Computed values

Within HSE06-D3(BJ)//r2SCAN+rVV10, the reaction O-H* + HfCpCl3 → O-HfCl3* + CpH (HfCpCl3 = trichloro(cyclopentadienyl)hafnium) at a full inhibitor layer of bis(dimethylamino)dimethylsilane (bound by SiMe2(NMe2)2 + H* → SiC4H12N* + C2H7N; 2.1 per nm²) on OH-terminated amorphous SiO₂ (4.1 OH nm⁻²) (1.45 nm² cell) (remark: not checked against measurements; one patch of a glass that a learned potential made; the slab has a lower form) is found to have a ΔE_rxn (separated reactants → adsorbed products) of 0.28 eV. Within r2SCAN+rVV10//rev-vdW-DF2, cyclo[C(CH₂)CCCCHCH]* + O* → cyclo[C(CH)CCCCHCH]* + OH* on Ru(101̄5) (remark: not checked against measurements) is found to have a reaction energy for separately adsorbed reactants and products of 0.48 eV. the reaction W(C2H5)F2* → WF2* + C2H5* on W(110) was studied in RPBE//rev-vdW-DF2 (remark: this method puts whole depositions too far uphill), where its reaction energy for separately adsorbed reactants and products equals -0.12 eV. the reaction CH₃C(O)CHC(CH₂)O* + O* → CH₂C(O)CHC(CH₂)O* + OH* on the Pt(111) surface was studied in RPBE//rev-vdW-DF2 (remark: not checked against measurements), where its reaction energy for separately adsorbed reactants and products equals 0.23 eV. The reaction Mo(CO)6 → Mo(CO)5* + CO at a full inhibitor layer of benzenethiol (bound by PhSH + OH* → C6H5S* + H2O; 2.7 per nm²) on OH-terminated amorphous Al₂O₃ (7.2 OH nm⁻²) (1.11 nm² cell) was studied in rev-vdW-DF2//r2SCAN+rVV10 (remark: not checked against measurements; one patch of a glass that a learned potential made; the slab has a lower form), where its ΔE_rxn (separated reactants → adsorbed products) equals 1.73 eV and its overall energy change of reaction from isolated reactants to isolated products equals 1.43 eV. The reaction [C4H9S]* + HfCp2Cl2 → Cl* + [C4H9S]Hf(C5H5)2Cl (HfCp2Cl2 = dichlorobis(cyclopentadienyl)hafnium) at a full inhibitor layer of butanethiol (bound by BuSH + OH* → C4H9S* + H2O; 3.3 per nm²) on OH-terminated amorphous HfO₂ (6.7 OH nm⁻²) (1.19 nm² cell) was studied in ωB97M-V//r2SCAN+rVV10 (remark: not checked against measurements; one patch of a glass that a learned potential made; the separated products may be too high), where its overall energy change of reaction from isolated reactants to isolated products equals 0.71 eV. Within optB88-vdW//rev-vdW-DF2, the reaction Mo((CH3)3CN)2(N(CH3)2)2* + H* → Mo((CH3)3CN)2(N(CH3)2)* + HN(CH3)2* on Si-terminated tetragonal MoSi2(112) (remark: this method puts whole depositions too far uphill) is found to have a reaction energy for separately adsorbed reactants and products of -0.95 eV. The reaction MoO2Cl2 → MoO2Cl* + Cl* at a full inhibitor layer of (dimethylamino)trimethylsilane (bound by SiMe3(NMe2) → SiC5H14N* + ½ H2; 2.0 per nm²), less one molecule per cell, on bare Mo(110) (1.54 nm² cell) was studied in r2SCAN+rVV10 (remark: not checked against measurements), where its ΔE_rxn (separated reactants → adsorbed products) equals -5.44 eV. the reaction C₂H₄(a) → CH₂CH(a) + H(a) on Al-terminated γ-TiAl(110) was studied in optB88-vdW//rev-vdW-DF2 (remark: not checked against measurements), where its reaction energy for separately adsorbed reactants and products equals -0.74 eV. Within r2SCAN+rVV10, the reaction Ru(EtCp)* + H2 → RuH* + EtCpH on O-bound (ethylcyclopentadienyl)ruthenium fragment from the reaction of (EtCp)2Ru with surface O-H (byproduct EtCpH) on amorphous Ta₂O₅ having 4.7 OH per nm² (1.27 nm² cell) (remark: not checked against measurements; one patch of a glass that a learned potential made; other bonds change too; the slab has a lower form) is found to have a ΔE_rxn (separated reactants → adsorbed products) of 0.19 eV. Within optB88-vdW//rev-vdW-DF2, the loss of one H atom from adsorbed N(CH₃)₃ to the Al/Rh-terminated RhAl(110) surface, leaving CH₃N(CH₂)CH₃* and H* (remark: not checked against measurements) is found to have a reaction energy for separately adsorbed reactants and products of 0.11 eV. the reaction CH3CHCH2* → CH3CHCH* + H* on Co/Si-terminated CoSi2(110) was studied in optB88-vdW//rev-vdW-DF2 (remark: not checked against measurements), where its reaction energy for separately adsorbed reactants and products equals 0.31 eV. Within rev-vdW-DF2, the reaction SiFI* → SiI* + F* on Si-terminated MnP-type RhSi(011) (axes b < a < c) (remark: not checked against measurements) is found to have a reaction energy for separately adsorbed reactants and products of 0.08 eV. The reaction O-H* + HfCl4 → O-HfCl3* + HCl at a full inhibitor layer of aniline (bound by aniline + OH* → C6H6N* + H2O; 3.6 per nm²), less one molecule per cell, on wurtzite CoO(0001) with 5.7 bridging OH per nm² (a model of cobalt's native oxide) (1.40 nm² cell) was studied in optB88-vdW//r2SCAN+rVV10 (remark: not checked against measurements; this method nearly closes the oxide's gap), where its overall energy change of reaction from isolated reactants to isolated products equals -1.38 eV. Within r2SCAN+rVV10//rev-vdW-DF2, the reaction CN* → C* + N* on Si/Ti-terminated Ti5Si3(0001) (remark: not checked against measurements; run without spin, with rev-vdW-DF2's change with spin added; the program warned about an electronic state) is found to have a reaction energy for separately adsorbed reactants and products of -1.41 eV. Within optB88-vdW//rev-vdW-DF2, SiH₂N(C(CH₃)(NCH₃))(CH₃)* + H* formation from SiH₃N(C(CH₃)(NCH₃))(CH₃)* on a (111)-oriented Cu surface (remark: not checked against measurements) is found to have a reaction energy for separately adsorbed reactants and products of -0.68 eV.